{"formula": "CuAu-I-type GaSb0.5As0.5", "case": "at 600 kelvin", "xc": "r2SCAN+rVV10", "size of cubic forces relative to harmonic forces in per cent for classical thermal motion": 24, "four-phonon percentage of the total scattering rate of heat-carrying phonons": 22, "coherence contribution to lattice thermal conductivity in percent": 1}